First-principles data

Calculations on a Cl atom (bonded to 4 Cu of the surface) of reacted HCl (split into Cl (on Cu) and H (on Cu)) on bare (100)-oriented copper surface (adsorbed at a surface density of 0.99 × 10¹⁴ per cm²) with r2SCAN+rVV10 (remark: other products may be lower) yield a bond length Cl-Cu (to the surface) of 2.45 Å and a height above the adsorbate-free surface's top heavy atom of 1.7 Å.